compound	space group	theory	remark	result
SrBaKRbCl6	#146	DFT-LDA	-	direction-averaged hole mass mh (harmonic mean) 1.391 m_e
Al4As3Sb	#156	PBEsol+D3(BJ)	-	direction-averaged hole mass mh (harmonic mean) 0.270 m_e
B2NP	#122	GFN1-xTB (tight binding)	-	direction-averaged hole mass mh (harmonic mean) 1.415 m_e; Hill-averaged shear modulus GH 205.2 GPa; Hill Young's modulus EH 480.5 GPa; elastic tensor component C11 462.4 GPa; elastic tensor component C12 133.1 GPa
AgLuFr2I2Br4	#139	r2SCAN+SOC	-	direction-averaged hole mass mh (harmonic mean) 0.606 m_e
Na2Li2SeTe	#99	DFT (PBEsol)	doubtful	direction-averaged hole mass mh (harmonic mean) 0.552 m_e
NaCa2TaO5	Immm	DFT-LDA	-	direction-averaged hole mass mh (harmonic mean) 1.814 m_e
TlHSe	#107	GLLB-SC	-	direction-averaged hole mass mh (harmonic mean) 0.453 m_e
LiCd2GaSe4	I-4	DFT (PBEsol)	-	direction-averaged hole mass mh (harmonic mean) 0.337 m_e; Hill-averaged shear modulus GH 16.53 GPa; Hill Young's modulus EH 44.13 GPa; elastic tensor component C11 58.63 GPa; elastic tensor component C12 39.39 GPa
In2CdGeO6	#146	DFT (PBEsol)	doubtful	direction-averaged hole mass mh (harmonic mean) 1.944 m_e
Pb2Hg2Se3Te	P3m1	TASK	-	direction-averaged hole mass mh (harmonic mean) 0.626 m_e
NaCsTeBr4Cl2	#5	HSE12	doubtful	direction-averaged hole mass mh (harmonic mean) 4.965 m_e
HgK2SiS3Se	#8	HSE06 hybrid DFT	doubtful	direction-averaged hole mass mh (harmonic mean) 1.240 m_e